{"formula": "tetragonal SrSm2Zr4F24", "sg": "P4/mmm", "xc": "PBE0", "cell volume per atom [Å3/atom]": 21}
{"formula": "monoclinic RbAlAs2S5", "sg": "C2", "xc": "HSE06 hybrid DFT", "calculated bandgap energy [eV]": 3.3}
{"formula": "rhombohedral lanthanum tungsten nitride", "xc": "DFT (PBE)", "enthalpy of formation [eV atom⁻¹]": -1.0}
{"formula": "tetragonal LiSrSeF", "sg": "P4/nmm", "xc": "HSEsol", "calculated minimum direct energy gap [eV]": 4.05, "ρ_calc [g/cm³]": 4.33, "formation energy ΔEcp relative to the most competing phases [meV atom⁻¹]": 37}
{"formula": "rhombohedral Ba3GaGeH5", "sg": "R3m", "xc": "r2SCAN meta-GGA", "enthalpy of formation [eV atom⁻¹]": -0.6}
{"formula": "FeSeI", "sg": "I212121", "xc": "r2SCAN meta-GGA", "largest atom-resolved magnetic moment [μB]": 3.41, "saturation magnetization [T]": 0.00, "lowest energy among non-FM spin configurations, referenced to FM [meV per magnetic atom]": -479}
{"formula": "orthorhombic BaMnO2", "sg": "Pna2_1", "xc": "r2SCAN+U+rVV10", "net magnetization [μB per atom]": 0.0}
{"formula": "NaCu6As3", "sg": "Cm", "xc": "r2SCAN meta-GGA", "net magnetization [μB per atom]": 0.0}
{"formula": "hexagonal Ta2V3B10", "sg": "P6/mmm", "xc": "DFT (PBE)", "net magnetization [μB per atom]": 0.0}
{"formula": "hexagonal Li2Ir", "sg": "P6_3/mmc", "xc": "r2SCAN meta-GGA", "K0 [GPa]": 76}
{"formula": "orthorhombic Ba3Fe2O7", "sg": "Cmcm", "xc": "r2SCAN+U", "cell volume per atom [Å3/atom]": 14}
{"formula": "zinc blende boron monoarsenide", "xc": "r2SCAN+rVV10", "enthalpy of formation [eV atom⁻¹]": -0.1}
{"formula": "cubic YMgTl", "sg": "F-43m", "xc": "HSE06 hybrid DFT", "calculated bandgap energy [eV]": 0.5}
{"formula": "ScBeAl", "sg": "R-3m", "xc": "DFT (PBE)", "net magnetization [μB per atom]": 0.0}
{"formula": "orthorhombic La4Al5Si3H4", "sg": "Pmm2", "xc": "r2SCAN meta-GGA", "net magnetization [μB per atom]": 0.0}
{"formula": "K3OI", "sg": "Pm-3m", "xc": "DFT (PBE)", "ρ_calc [g/cm³]": 2.78, "formation energy ΔEcp relative to the most competing phases [meV atom⁻¹]": -8, "cohesive energy [eV atom⁻¹]": 2.66}